Task: estimate the DFT-r2SCAN result for the F-43m InAs host with nitrogen incorporated at 1.56% of the arsenic lattice positions (2.8×10²⁰ cm⁻³) (ordered neutral dopants, lattice constants fixed at pristine r2SCAN+rVV10 values) (remark: not checked against measurements).
Answer: mean linear lattice strain if the cell were freed -0.282 %, linear lattice strain per dopant density -10.17 Å³ and theoretical change in the band gap from the dopants' lattice strain alone 0.047 eV